First-principles data

With r2SCAN, we obtain for the Mn_Ti defect in BiMoTi₂ (space group P4/mmm) (1 out of 16) (remark: doubtful: it includes the strain energy of another functional's geometry) an energy of substitution of 0.91 eV. With DD-r2SCANH, we obtain for the neutral V_Mo defect in MoO₃ (molybdenum trioxide) (space group Pnna) (32-atom simulation cell) (remark: doubtful) a calculated largest Eg near the Fermi energy of 1.897 eV. Measurements on undoped MoO3 (Pnma) find a band gap of 2.9 eV. Calculations on the Cd_Ca defect in Al₄Ca (space group I4/mmm) (1 out of 9) with r2SCAN yield an energy of substitution of 2.31 eV. With r2SCAN, we obtain for Co substituting for Ir in IrNi6Cu (space group P4/mmm) (1 in 4) a density of states N(E) averaged over approximately EF ± 0.4 eV of 1.000 states/eV per atom, a near-EF spin polarization of -55.85 %, a total spin magnetic moment of the cell of 21.35 μ_B and a largest on-site spin moment of 2.094 μ_B. With MACE-MPA-0 (machine-learned potential), we obtain for RuTa₂ZrBa₄O₁₂ (space group R-3m) a single-crystal elastic constant C44 of 20.50 GPa, a highest phonon frequency at q = 0 for the cell used in the calculation of 756.6 cm⁻¹, a Poisson's ratio from the Hill-averaged bulk and shear moduli of 0.348, a longitudinal sound velocity vl (polycrystalline) of 4.910 km s⁻¹, a polycrystalline shear wave velocity of 2.369 km s⁻¹ and a Debye temperature from elastic constants of 321.3 K. With SevenNet-l3i5 (machine-learned potential), we obtain for the Ge_N defect (site 2 of 2) in orthorhombic magnesium silicon nitride (1 out of 16) an energy of substitution of 6.70 eV. With WC, we obtain for the (100) facet of Pt₃Co (space group I4/mmm) (3.8 Å thick) a work function of 5.20 eV. With LDA, we obtain for YNi3Si3 (space group I4/mmm) a density of states N(E) averaged over approximately EF ± 0.4 eV of 0.378 states/eV per atom. With PBEsol, we obtain for Pd4Au3Sn (space group I4/mmm) a lowest zone-centre optic mode frequency (negative when imaginary) of 85.95 cm⁻¹. Calculations on the neutral Oᵢ defect in Mo₂C (dimolybdenum carbide) (space group Pnnm) (24-atom simulation cell) with HSE06 (remark: doubtful: the average over energy may be far from the value at the Fermi level itself, and can even change the other way) yield a density of states N(E) averaged over approximately EF ± 0.4 eV of 0.422 states/eV per atom. With r2SCAN+D3(BJ), we obtain for the Cd_Zn defect in ZnC₂O₄ (zinc oxalate) (space group P2₁/c) (1 out of 4) an energy of substitution of 0.56 eV. Calculations on NbPt3 (space group P21/m) with r2SCAN yield a density of states N(E) averaged over approximately EF ± 0.4 eV of 0.470 states/eV per atom. Calculations on the neutral Cᵢ defect in AgMo₇ (space group P4/mmm) (32-atom supercell, Mo-rich conditions) with SG4 (remark: doubtful: it includes the strain energy of another functional's geometry) yield a formation energy E_f of 0.61 eV. Calculations on rutile vanadium dioxide (space group P4₂/mnm) with HSEsol yield a largest on-site spin moment of 1.029 μ_B. Calculations on the (110) facet of Cr₂WTiN₂ (space group P4mm) (4.1 Å thick) with r2SCAN yield a density of states N(E) averaged over approximately EF ± 0.2 eV of 0.588 states/eV per atom. Calculations on the (100) facet of CoRuSc₆ (space group I4/mmm) (4.4 Å thick) with r2SCAN (remark: doubtful) yield a specific surface energy of 1.37 J m-2.